{"compound": "AuAgIn", "space_group": "R3m", "system": "(11-20) surface, 6.2 Å film", "method": "GGA-PBEsol", "nearest-neighbor distance averaged over all atoms [Å]": 2.725, "z_max − z_min of the slab's atomic positions [Å]": 5.226, "shortest interatomic distance [Å]": 2.673}
{"compound": "gallium(III) antimonide", "system": "(110)-cut slab, thickness of about 9 Å, with substitution of the outermost Sb by As", "method": "DFT-LDA", "electron affinity [eV]": 4.39}
{"compound": "ordered W0.5Mo0.5Si2", "space_group": "P4/mmm, no. 123", "system": "vanadium-on-W substitution, 1 out of 4", "method": "GGA-PBE", "lattice parameter a [Å]": 3.212, "c-axis lattice parameter [Å]": 7.871, "average bond length at the dopant site (10 nearest neighbors) [Å]": 2.593, "volumetric strain based on volume per atom [%]": -0.755}
{"compound": "SnWO5", "space_group": "Pmc21, no. 26", "method": "GGA-PBE", "lattice parameter a [Å]": 3.770, "lattice constant b [Å]": 6.204, "c-axis lattice parameter [Å]": 10.84, "density [g/cm3]": 5.010, "nearest-neighbor distance averaged over all atoms [Å]": 1.886, "avg. distance from Sn to its 5 NNs [Å]": 2.044}